DFT results

formula, system, theory, remark, "log10 of the net rate per site in s⁻¹ at 150 °C, for this reaction in the absence of competing ones", "log10 of the net rate per site in s⁻¹ at 250 °C, for this reaction in the absence of competing ones", "log10 of the net rate per site in s⁻¹ at 350 °C, for this reaction in the absence of competing ones"
"methylated amorphous SiO2 (a model of SiOCH), with 2.8 Si-CH3 and 1.4 OH per nm²", "reaction O-H* + RuCp2 → O-Ru(C5H5)* + CpH (RuCp2 = bis(cyclopentadienyl)ruthenium) at a full inhibitor layer of bis(dimethylamino)dimethylsilane (bound by SiMe2(NMe2)2 + H* → SiC4H12N* + C2H7N; 0.7 per nm²), 1.45 nm² cell, gas at 10 Pa", transition-state theory on optB88-vdW//r2SCAN+rVV10, not checked against measurements; one patch of a glass that a learned potential made; the slab may have a lower form; with estimated vibrations, -21.8, -16.8, -13.4